Within r2SCAN, CoBe$_2$ (I4/mmm) is found to have a magnetic moment per atom of 0.00 μ_B/atom.
Within r2SCAN, TaSbAs (C2/m) is found to have a density of 10.31 g/cm^3, a cohesion energy of 4.78 eV/atom and a DOS(E$_F$) of 0.151 per eV per atom.
NbZn (P4/mmm) was studied in r2SCAN, where its density equals 8.28 g/cm^3, its cohesion energy equals 4.07 eV/atom and its DOS(E$_F$) equals 0.431 per eV per atom.
Within r2SCAN, Ni2Al2Si (P3m1) is found to have an average volume per atom of 12.9 Å³ per atom.
ZrRuS$_4$ (Pnma) (non-spin-polarized) was studied in r2SCAN+rVV10, where its average volume per atom equals 18.7 Å³ per atom.
VTcO$_4$ (I4$_1$md) was studied in r2SCANh, where its average volume per atom equals 10.3 Å³ per atom.
NiAl$_3$O$_4$(OH)$_4$ (P$\bar{1}$) was studied in r2SCAN, where its site magnetic moment (max.) equals 0.89 μB, its magnetization equals 0.09 T and its magnetic energy difference ΔE = E$_{other}$ − E$_{FM}$ (lowest-energy other order) equals 1 meV per magnetic atom.
Within r2SCAN, Sc$_4$CoRu$_7$Sb$_4$ (P$\bar{4}$3m) is found to have a G of 105 GPa and an E of 266 GPa.
Ge$_2$S$_5$ (Cm) (non-spin-polarized) was studied in r2SCAN+rVV10, where its formation enthalpy equals -0.24 eV/atom.
zinc-blende InAs (F-43m) was studied in r2SCAN+rVV10, where its density equals 5.60 g/cm^3, its decomposition energy (negative if stable) equals -274 meV per atom and its cohesion energy equals 3.21 eV/atom. Experiment gives InAs (F-43m) a density of 5.672 g/cm³ (single crystal, 293 K) and a cohesive energy of 3.13 eV per atom (zincblende).
Within r2SCAN+rVV10, Ag$_4$TiTe$_4$ (Ama2) is found to have a formation enthalpy of -0.25 eV/atom.
Within r2SCAN, Ca$_3$ScAlSb$_4$ (C2/m) is found to have a magnetic moment per atom of 0.00 μ_B/atom.
Within r2SCAN+rVV10, Mg$_3$Rh$_2$Sb$_4$ (R3) is found to have a formation enthalpy of -0.45 eV/atom.
La4NiSb5 (P4/nmm) was studied in r2SCAN+rVV10, where its formation enthalpy equals -1.20 eV/atom.
CuZrSbO5 (Cmc21) was studied in r2SCAN+rVV10, where its theoretical direct gap E$_g$^dir equals 0.28 eV.
Mg$_2$CrAu (C2/m) was studied in r2SCAN, where its site magnetic moment (max.) equals 3.76 μB, its magnetization equals 0.00 T, its magnitude of the spin polarization at the Fermi level equals 0.00 % and its magnetic energy difference ΔE = E$_{other}$ − E$_{FM}$ (lowest-energy other order) equals -154 meV per magnetic atom.
Ni2Pd3Cu (C2/m) was studied in r2SCAN, where its density equals 10.55 g/cm^3, its decomposition energy (negative if stable) equals 44 meV per atom, its cohesion energy equals 4.26 eV/atom and its DOS(E$_F$) equals 0.74 per eV per atom.
Within r2SCAN, LuZrO$_3$F (R$\bar{3}$m) is found to have an electronic contribution to the dielectric constant from r2SCAN of 4.18.
Co$_2$Ge (Fmmm) was studied in r2SCAN, where its average volume per atom equals 12.2 Å³ per atom.
BaC (Amm2) was studied in r2SCAN+rVV10, where its density equals 4.28 g/cm^3, its cohesion energy equals 5.01 eV/atom and its DOS(E$_F$) equals 0.464 per eV per atom.
Within r2SCAN+rVV10, BiAsS3 (P21) is found to have a formation enthalpy of -0.28 eV/atom.
Nd(CO$_3$)$_2$ (C2/c) was studied in r2SCAN, where its formation enthalpy equals -2.00 eV/atom.
Sc4Mg3Ag3 (P4mm) was studied in r2SCAN, where its formation enthalpy equals -0.17 eV/atom.
Within r2SCAN, Sr$_3$Y$_2$P$_4$ (Pnma) is found to have a magnetic moment per atom of 0.00 μ_B/atom.